Calculated properties

hydroxylated α-cristobalite SiO2(101) (single silanols, 4.9 OH/nm²), reaction O-Si(SiCl3)Cl2* + OH → O-Si(SiCl3)Cl(OH)* + Cl (ligand's substitution by a radical; following O-H* + Si2Cl6 → O-Si(SiCl3)Cl2* + HCl; the grafted Si is bonded to one O of the surface; SiCl3 = trichlorosilyl), 1.63 nm² cell by RPBE//r2SCAN+rVV10 (remark: not checked against measurements; a barrierless path may exist) -> activation barrier (from the adsorbed state) 0.04 eV, transition-state energy (relative to the separated reactants) 0.06 eV, reverse barrier (from the adsorbed products) 0.72 eV, overall barrier (largest rise from any state to a later one, desorption included) 0.06 eV
In2O3 in non-crystalline form, reaction In-O + NH3 → In-NH2 + H-O of one molecule with one In-O bond, at the bond with the lowest transition state found by r2SCAN on r2SCAN+rVV10 geometries (remark: barely checked against measurements; a learned potential made the glass; probably about 0.2 eV too low, to judge by coupled cluster on molecules; the search is unsure in glasses with a metal) -> activation barrier (from the molecule's lowest state beside the bond) 0.32 eV
β-Si3N4(0001) with 6.0 OH and 6.0 NH per nm², etch step (*N)SiF3 + HF(g) + HF(g) → *NH + HF(g) + SiF4(g) (HF breaking the last Si-N back bond, with a second HF as the proton's relay; once the site has reacted with 2 HF), 1.50 nm² cell by HSE06-D3(BJ)//r2SCAN+rVV10 (remark: r2SCAN+rVV10 missed its lab check on barriers; the adsorbed state has already changed a bond; the surface is metastable, as it has a lower form) -> activation barrier (from the adsorbed state) 1.66 eV
clean InN(000-1)-2×2 with In adatoms, reaction Ga(CH3)3(g) → Ga(CH3)2* + CH3* (dissociative adsorption; Ga(CH3)2 goes to the N rest atom and CH3 to the In adatom) at an adatom and the nearest rest atom (bare In and bare N), 1.30 nm² cell by r2SCAN+rVV10 (remark: this method missed its lab check on barriers) -> activation barrier (from the adsorbed state) 0.02 eV, transition-state energy (relative to the separated reactants) -2.37 eV, reverse barrier 0.91 eV
hydroxylated anatase TiO2(001), with 4.7 terminal OH per nm², reaction O-H* + O-Ti(OtBu)3* → (O)2Ti(OtBu)2* + tBuOH (later ligand exchange; following O-H* + Ti(OtBu)4 → O-Ti(OtBu)3* + tBuOH; the grafted Ti is bonded to one O and one OH of the surface), 1.28 nm² cell by HSE06-D3(BJ)//r2SCAN+rVV10 (remark: r2SCAN+rVV10 missed its lab check on barriers) -> activation barrier 0.20 eV, reverse barrier (from the adsorbed products) 0.06 eV
amorphous InGaZnO4 surface bearing 6.9 OH groups per nm², reaction O-Hf(NEtMe)3* + H2O → O-Hf(NEtMe)2(OH)* + HNEtMe (co-reactant's ligand exchange; following O-H* + Hf(NEtMe)4 → O-Hf(NEtMe)3* + HNEtMe; the grafted Hf is bonded to two O of the surface), 1.16 nm² cell by RPBE//r2SCAN+rVV10 (remark: r2SCAN+rVV10 missed its lab check on barriers; one patch of a glass that a learned potential made; the reference surface relaxed to a lower form) -> activation barrier (from the adsorbed state) 0.53 eV, transition-state energy (relative to the separated reactants) 0.23 eV, reverse barrier (from the adsorbed products) 0.95 eV, overall barrier (largest rise from any state to a later one, desorption included) 0.53 eV
hydrogen-passivated Si0.5Ge0.5(100)-2×1 surface with a single H bonded to every dimer atom, etch step (*Ge)GeH3 → *GeH + GeH2(g) (GeH2 leaving; once the site has reacted with 2 H2), 1.22 nm² cell by HSE06-D3(BJ)//r2SCAN+rVV10 (remark: r2SCAN+rVV10 missed its lab check on barriers; a lower path may exist; one random arrangement of the alloy; the products lie above the transition state; the saddle covers only part of the step) -> activation barrier 1.51 eV, overall barrier (largest rise from any state to a later one, desorption included) 2.28 eV
2×1 reconstruction of the clean Ge(001) surface, reaction H2S(g) → SH* + H* (dissociative adsorption) at the two atoms of one dimer (bare Ge and bare Ge), 2.56 nm² cell by r2SCAN+rVV10 (remark: this method missed its lab check on barriers) -> activation barrier (from the adsorbed state) 0.32 eV, transition-state energy (relative to the separated reactants) -0.47 eV, reverse barrier 1.26 eV
a-Si2N2O (1.7 NH2 nm⁻², 3.4 OH nm⁻², 3.4 NH nm⁻²), etch step (*O)2Si(OH)2 + H2O(g) → (*O)Si(OH)3 + *OH (H2O breaking the Si-O back bond, with a neighbouring group of the surface as the proton's relay; once the site has reacted with 1 H2O), at the Si that starts bonded to O at 1.60, O at 1.63, O at 1.63 and O at 1.63 Å, whose 1.63 Å bond breaks, 1.18 nm² cell by rev-vdW-DF2//r2SCAN+rVV10 (remark: r2SCAN+rVV10 missed its lab check on barriers; its edge-sharing tetrahedra may be unusually reactive; one patch of a glass that a learned potential made; one site of one small amorphous model; the surface is metastable, as it has a lower form) -> activation barrier (from the adsorbed state) 1.06 eV, transition-state energy (relative to the separated reactants) 0.30 eV, reverse barrier (from an intermediate) 0.93 eV, overall barrier (largest rise from any state to a later one) 1.06 eV
otherwise clean GaAs(110) surface, reaction H* + H* → H2(g) (recombinative desorption) at two bonded surface atoms (In-H and As-H), 1.35 nm² cell by HSE06-D3(BJ)//r2SCAN+rVV10 (remark: r2SCAN+rVV10 missed its lab check on barriers; a higher saddle may lie on the way) -> activation barrier 1.51 eV, reverse barrier (from the adsorbed products) 1.59 eV
otherwise clean GaP(001) with the 2×4 mixed-dimer reconstruction, reaction AsH2C(CH3)3(g) + Cl* → AsHC(CH3)3* + HCl(g) (exchange with a surface group; the molecule's H atom bonds to the surface group's Cl atom, and the rest of the molecule stays on the surface) at a surface Ga atom, a neighbouring P bears H, 2.36 nm² cell by rev-vdW-DF2//r2SCAN+rVV10 (remark: not checked against measurements; the barrier may be largely the molecule's release from another site) -> activation barrier (from the adsorbed state) 1.01 eV, transition-state energy (relative to the separated reactants) 0.10 eV, reverse barrier (from the adsorbed products) 0.16 eV, overall barrier (largest rise from any state to a later one, desorption included) 1.24 eV
AlN(10-10) with NH2 on every surface Al and H on every surface N, one per atom, reaction N-H* + N-Ga(NH2)2* → (N)2Ga(NH2)* + NH3 (condensation; following N-H* + GaMe3 → N-GaMe2* + CH4 and then N-GaMe2* + NH3 → N-GaMe(NH2)* + CH4 and then N-GaMe(NH2)* + NH3 → N-Ga(NH2)2* + CH4; the grafted Ga is bonded to one N and one NH2 of the surface), 0.93 nm² cell by RPBE//r2SCAN+rVV10 (remark: not checked against measurements) -> activation barrier 0.82 eV, reverse barrier (from the adsorbed products) 0.43 eV, overall barrier (largest rise from any state to a later one, desorption included) 1.20 eV
Si(110) with a single hydrogen atom chemisorbed on each first-layer silicon atom, etch step (*Si)(*SiH)2Si• + COF2(g) → (*Si)(*SiH)2SiF + COF(g) (the dangling bond taking F from COF2), 1.25 nm² cell by RPBE//r2SCAN+rVV10 (remark: r2SCAN+rVV10 missed its lab check on barriers; semilocal DFT tends to lower or remove radicals' barriers) -> activation barrier (from the adsorbed state) 1.05 eV, transition-state energy (relative to the separated reactants) 1.13 eV, reverse barrier (from the adsorbed products) 1.50 eV, overall barrier (largest rise from any state to a later one, desorption included) 1.13 eV
amorphous Al2O3 surface bearing 7.2 OH groups per nm², reaction O-H* + TiCl4 → O-TiCl3* + HCl (first ligand exchange), 1.11 nm² cell by rev-vdW-DF2//r2SCAN+rVV10 (remark: r2SCAN+rVV10 missed its lab check on barriers; a lower path may exist; one patch of a glass that a learned potential made; other bonds change too) -> activation barrier (from the adsorbed state) 0.55 eV, transition-state energy (relative to the separated reactants) -0.73 eV, reverse barrier (from the adsorbed products) 0.31 eV, overall barrier (largest rise from any state to a later one, desorption included) 0.55 eV
adsorbate-free diamond(100)-(2×1) with symmetric dimers, etch step XeF2(g) → F (on 1 C) + XeF (on 1 C) (XeF2 breaking its Xe-F bond), 1.01 nm² cell by r2SCAN+rVV10 (remark: not checked against measurements; r2SCAN+rVV10's magnetism here may be an artefact) -> activation barrier (from the adsorbed state) 0.11 eV, transition-state energy (relative to the separated reactants) -0.27 eV, reverse barrier 2.58 eV, overall barrier (largest rise from any state to a later one) 0.11 eV
hydroxylated monoclinic HfO2(-111), with 2.3 terminal OH and 2.3 bridging OH per nm², reaction O-H* + O-Zr(NMe2)3* → (O)2Zr(NMe2)2* + HNMe2 (later ligand exchange; following O-H* + Zr(NMe2)4 → O-Zr(NMe2)3* + HNMe2; the grafted Zr is bonded to two O of the surface), 1.31 nm² cell by ωB97M-V//r2SCAN+rVV10 (remark: r2SCAN+rVV10 missed its lab check on barriers) -> activation barrier 1.41 eV
GaAs(110) with OH on every surface Ga and H on every surface As, one per atom, reaction O-H* + InMe3 → O-InMe2* + CH4 (first ligand exchange), 1.35 nm² cell by RPBE//r2SCAN+rVV10 (remark: r2SCAN+rVV10 missed its lab check on barriers) -> activation barrier (from the adsorbed state) 0.69 eV, transition-state energy (relative to the separated reactants) 0.70 eV, reverse barrier (from the adsorbed products) 1.58 eV
pristine Al(111) surface, reaction Cu(acac)2 → Cu(acac)* + acac* (dissociative adsorption), 1.10 nm² cell by rev-vdW-DF2//r2SCAN+rVV10 (remark: r2SCAN+rVV10 missed its lab check on barriers; a barrierless path may exist; a higher saddle may lie on the way; crowded by its periodic images; the saddle covers only a later part of the step) -> activation barrier (from the start of the path) 0.05 eV, transition-state energy (relative to the separated reactants) -2.94 eV
clean (110) surface of InP, reaction Sb(CH3)3(g) → Sb(CH3)2* + CH3* (dissociative adsorption; Sb(CH3)2 goes to the P atom and CH3 to the In atom) at two bonded surface atoms (bare In and bare P), 1.47 nm² cell by HSE06-D3(BJ)//r2SCAN+rVV10 (remark: r2SCAN+rVV10 missed its lab check on barriers; a higher saddle may lie on the way) -> activation barrier (from the adsorbed state) 2.00 eV, transition-state energy (relative to the separated reactants) 0.64 eV, reverse barrier 2.18 eV
(001) surface of SnF4, ligand transfer F* + BCl3 → Cl* + BFCl2, which hands Cl to a top Sn atom (originally bonded to 6 F; already with 2 Cl in place of as many F), 1.65 nm² cell by rev-vdW-DF2//r2SCAN+rVV10 (remark: r2SCAN+rVV10 missed its lab check on barriers) -> activation barrier (from the adsorbed state) 0.46 eV, transition-state energy (relative to the separated reactants) 0.18 eV, reverse barrier (from the adsorbed products) 0.13 eV
Si40C44H60 model of a-SiC:H at 42 at% H, reaction Si-C + HBr → Si-Br + H-C of one molecule with one Si-C bond, at one 1.9 Å bond picked for a low transition state, with the attacked Si bonded to 4 C, and the leaving C to 4 Si at angles of 84°, 104° and 136° to the bond by rev-vdW-DF2 on r2SCAN+rVV10 geometries (remark: barely checked against measurements; the glass is a bond-switching model; probably about 0.2 eV too low, to judge by coupled cluster on molecules; the highest of 2 saddles; the molecule is no longer intact at the start) -> activation barrier (from the molecule's lowest state beside the bond) 0.49 eV
clean NiO(100), etch step PF3(g) → F (on 1 Ni) + PF2 (on 1 O), which forms POF2, where the POF2 is held as an anion (PF3 breaking its P-F bond), 1.38 nm² cell by rev-vdW-DF2//r2SCAN+rVV10 (remark: not checked against measurements; no Hubbard U) -> activation barrier (from the start of the path) 0.91 eV, transition-state energy (relative to the separated reactants) 0.05 eV, reverse barrier (from an intermediate) 0.45 eV, overall barrier (largest rise from any state to a later one) 0.91 eV